DFT results

formula  space group  system  functional  result
Ag3Br2Cl3  Cm  -  PET-OMat-S (machine-learned potential)  S-wave velocity of the polycrystalline material 1.194 km/s; Debye temperature from elastic wave velocities 129.9 K
Ga4N3P  Pm  O substituting for N (site 3 of 3), 1 in 12  r2SCAN meta-GGA  substitution energy E_sub -1.20 eV
La-Au-Ag compound LaAu10Ag2  P-1  -  DFT (PBEsol)  mean density of states in a window of roughly ±0.4 eV centred on EF 0.298 states/eV per atom
K2LiCrF6 (potassium lithium chromium fluoride)  Fm-3m  Pt-on-Cr substitution (Pt_Cr), 1-in-4 replacement  r2SCAN meta-GGA  largest single-site spin moment (m_max) 2.841 Bohr magnetons